{"compound": "a-In-Ga-O (cation ratio In:Ga = 2:1)", "system": "O atom (of a hydroxyl; neighbours Ga at 1.91 Å (which has 5 O), Ga at 2.08 Å (5 O), In at 2.52 Å (6 O); H at 0.978 Å; 0.98 Å from the defect) at interstitial H (charge +1; as a hydroxyl; nearest metals Ga at 2.4 Å, In at 2.4 Å, Ga at 2.6 Å, Ga at 2.6 Å and In at 2.8 Å)", "method": "r2SCAN ΔSCF", "remark": "a learned potential made the glass; includes a lasting rearrangement of the glass; without the cell's charged background, about 0.2 eV higher per unit of positive charge", "O 1s core-level binding energy shift relative to the O average in the defect-free film [eV]": 1.81}
{"compound": "amorphous InGaZnO₄ with a low mass density of 5.53 g cm⁻³", "system": "O atom (neighbours Ga at 1.85 Å (which has 4 O), Ga at 1.88 Å (4 O), Zn at 2.05 Å (5 O); 2.61 Å from the defect) at interstitial H (charge -1; as H on metal; nearest metals Ga at 1.7 Å, Ga at 2.0 Å, Zn at 2.9 Å, Ga at 2.9 Å and Ga at 3.4 Å)", "method": "LAK ΔSCF on r2SCAN geometries", "remark": "not checked against measurements; a learned potential made the glass; usually not the lowest form at this charge; includes a lasting rearrangement of the glass; without the cell's charged background, about 0.2 eV higher per unit of positive charge", "O 1s core-level binding energy shift relative to the O average in the defect-free film [eV]": -0.07}
{"compound": "SiO2 on Si0.75Ge0.25(110) strained to Si", "system": "O atom (bonded to 1 H at 1.00 Å and 2 Si at 1.74 Å; bonded to the added H; 2.6 Å into the amorphous SiO2 from the interface) at interstitial H (charge +1; 3.0 Å into the amorphous SiO2 from the interface) in a stack", "method": "HSE06 ΔSCF", "remark": "atoms' shifts narrowly missed their lab check; one small model of the interface", "EB − ⟨EB⟩ for O 1s (average taken inside the amorphous SiO₂ without the defect) [eV]": 3.20}
{"compound": "alpha-quartz GeO₂", "system": "Al replacing Ge, charge -1, atom: O with 1 Ge at 1.71 Å and 1 Al at 1.75 Å, 1.8 Å from the defect", "method": "PBEsol ΔSCF on r2SCAN geometries", "remark": "such values missed their lab check", "change in oxygen 1s binding energy from its perfect-crystal value [eV]": -1.62}
{"compound": "rutile SnO₂", "space_group": "No. 136", "system": "O self-interstitial, charge 0, atom: O with 3 Sn at 2.05 to 2.10 Å and 1 O at 2.56 Å, 2.6 Å from the defect", "method": "HSE06 ΔSCF on r2SCAN geometries", "remark": "such values missed their lab check", "change in oxygen 1s binding energy from its perfect-crystal value [eV]": -0.18}
{"compound": "hydroxyl-covered m-HfO₂(1̄11) with terminal OH at 2.3/nm², bridging OH at 2.3/nm² and H₂O at 2.3/nm²", "system": "O atom (in CHO2; bonded to C; accepting 3 H bonds from O) of reacted HCOOH (split into CHO2 (on Hf) and H (on O)), at a coverage of 0.76/nm²", "method": "HSE06 ΔSCF on r2SCAN+rVV10 geometries", "remark": "not checked against measurements; other products may be lower", "ΔBE(O 1s) vs. O bonded to C in HCOOH(g) [eV]": -2.02}
{"compound": "0.5 ML O(3-fold hollow)/Mo(110)-(2×1)", "system": "O atom (bonded to C and Hf, and to Mo of the surface) of intact adsorbed Hf(OMe)4, at a coverage of 0.89/nm²", "method": "RPBE ΔSCF on r2SCAN+rVV10 geometries", "remark": "not checked against measurements", "core-level O 1s binding-energy shift (relative to O bonded to C and Hf in gaseous Hf(OMe)4, after adding the adsorbate-free surface's work function) [eV]": -0.37}
{"compound": "β-Ga2O3", "space_group": "C2/m", "system": "Ge on Ga's site, charge +1, on the Ga site with 4 O at 1.84 to 1.87 Å, atom: O with 1 Ge at 1.77 Å and 2 Ga at 1.88 to 2.02 Å, 1.8 Å from the defect", "method": "HSE06 ΔSCF on r2SCAN geometries", "remark": "such values missed their lab check", "O 1s BE shift referenced to the same crystallographic site in the pristine host [eV]": 1.10, "ΔEB(O 1s) relative to the perfect-crystal O site average [eV]": 1.23}